Simulation summary

Formula  Symmetry  System  Theory  Result
cubic Mg2Ge  -  Rh_Mg center, 12.5% Rh-doped  r2SCAN  lattice parameter along the a axis 6.275 Å; average of the 4 shortest interatomic distances from the doping site 2.591 Å; relative variation of the volume per atom -4.238 %
Ta5V2C7  R-3m  P_C center (site 4 of 4), 4.76% P-doped  r2SCAN  lattice parameter along the a axis 3.134 Å; unit cell dimension c 53.13 Å; average of the 6 shortest interatomic distances from the doping site 2.416 Å; relative variation of the volume per atom 2.155 %
ordered In0.75Ga0.25S  Pm  Se_S center (site 4 of 4), site fraction 1/16  HSE06  lattice parameter along the a axis 5.046 Å; length of lattice vector b 3.881 Å; unit cell dimension c 10.29 Å; average of the 3 shortest interatomic distances from the doping site 2.570 Å; relative variation of the volume per atom 0.735 %
BaNiO3  P63mc  Zr substituting for Ba, 1 in 6  PBEsol  lattice parameter along the a axis 5.510 Å; unit cell dimension c 4.849 Å; average of the 18 shortest interatomic distances from the doping site 2.982 Å; relative variation of the volume per atom -1.547 %
GaAl6P3As4  P-1  -  r2SCAN  lattice parameter along the a axis 3.647 Å; length of lattice vector b 6.344 Å; unit cell dimension c 11.05 Å
tetragonal FeSi2  -  As_Si center, site fraction 1/16  PBEsol  lattice parameter along the a axis 2.689 Å; unit cell dimension c 5.108 Å; average of the 5 shortest interatomic distances from the doping site 2.371 Å; relative variation of the volume per atom 0.959 %
SnGe2Si4  P1  As_Sn center (next to 1 Ge, 1 Si and 2 Sn), site fraction 1/4  r2SCAN  lattice parameter along the a axis 3.967 Å; length of lattice vector b 6.887 Å; unit cell dimension c 11.97 Å; average of the 4 shortest interatomic distances from the doping site 2.551 Å; relative variation of the volume per atom -1.512 %
Co4Pt4Ni  I4/mmm  -  PBEsol  lattice parameter along the a axis 7.925 Å; unit cell dimension c 3.636 Å; volumetric mass density 15.63 g cm⁻³; mean nearest-neighbour distance 2.521 Å; smallest interatomic separation 2.415 Å
B2 CoGa  Pm-3m  Sn_Co center, site fraction 1/16  r2SCAN  lattice parameter along the a axis 2.900 Å; average of the 8 shortest interatomic distances from the doping site 2.702 Å; relative variation of the volume per atom 6.039 %
V2MoAl  P42/mmc  Ta substituting for Mo, 1 in 8  r2SCAN  lattice parameter along the a axis 4.795 Å; unit cell dimension c 4.977 Å; average of the 14 shortest interatomic distances from the doping site 2.825 Å; relative variation of the volume per atom 0.807 %
YbAgSe2  P212121  Pb_Ag center, site fraction 1/8  r2SCAN  lattice parameter along the a axis 4.209 Å; length of lattice vector b 6.824 Å; unit cell dimension c 13.84 Å; average of the 4 shortest interatomic distances from the doping site 2.914 Å; relative variation of the volume per atom 1.847 %
FrLiZnSe2  I-4m2  -  PBEsol  lattice parameter along the a axis 4.182 Å; unit cell dimension c 14.65 Å; volumetric mass density 5.875 g cm⁻³; mean nearest-neighbour distance 2.759 Å; avg. distance from Zn to its 4 NNs 2.519 Å